First-principles data

Within r²SCAN, RhGe13Si17P (#1) is found to have a Si 3p PDOS per atom integrated over occupied states of 2.7, a mean energy of the filled silicon 3p states measured from the Fermi level of -4.22 eV, a P 3p PDOS per atom integrated over occupied states of 3.6 and a mean energy of the filled phosphorus 3p states measured from the Fermi level of -4.56 eV.

Within r²SCAN, Mg4Ag3In2 (#12) is found to have an Ag 4d PDOS per atom integrated over occupied states of 9.8, a mean energy of the filled silver 4d states measured from the Fermi level of -5.31 eV, an In 5s PDOS per atom integrated over occupied states of 1.6, a mean energy of the filled indium 5s states measured from the Fermi level of -5.82 eV, an In 5p PDOS per atom integrated over occupied states of 3.4 and a mean energy of the filled indium 5p states measured from the Fermi level of -2.79 eV.